Simulation summary

BaAlGaB2O7 in R3 / DFT (LDA) (remark: doubtful: it includes the strain energy of another functional's geometry) / mixing energy relative to BaGa2B2O7 and BaAl2B2O7 in the R32 structure: -2.778 meV atom⁻¹